Simulation summary

[r2SCAN] ScCoIrAl in F-43m: Drude plasma frequency = 1.36 eV, Fermi-surface rms average of vF = 3.27 ×10⁵ m/s, λ × ρ0 = 101 ×10⁻¹⁶ Ω m²
[r2SCAN] PrCu2In in Fm-3m, No. 225: Drude plasma frequency = 4.31 eV, Fermi-surface rms average of vF = 6.53 ×10⁵ m/s, λ × ρ0 = 17.9 ×10⁻¹⁶ Ω m²